Simulation summary

rev-vdW-DF2 run on reaction Ru(dmbd)(CO)3* → Ru(CH3C(CH)C(CH2)CH3)(CO)3* + H* on Ru(10-15) precovered with 5.9 O per nm², 1.69 nm² cell, dmbd: 2,3-dimethylbutadiene (remark: the search may have missed a lower arrangement of the layer) finished: stretched C-H bond length in the TS geometry (bond breaking) = 1.62 angstrom, transition-state imaginary-mode wavenumber with immobile slab atoms, sign dropped = 830 cm⁻¹, q_ads(TS), net Bader charge = -1.15 e, ZPE(TS) − ZPE(reactant state) = -0.21 eV
HSE run on N_O defect near the interface between amorphous Al₂O₃ and the amorphous In₃GaZn₂O₈ beneath it, at a depth of 0.1 Å in amorphous In₃GaZn₂O₈ from interface 1, with 1 Al, 1 Ga and 1 In nearest neighbors (remark: one site in one model; includes a wider rearrangement of the stack; not converged with the cell's size; an unsure charge correction; its depth differs with its charge; this method missed its lab check; includes rebonding) finished: mass-weighted atomic displacement on charge capture or emission, ΔQ (+5/+4) = 10.2 amu^½ Å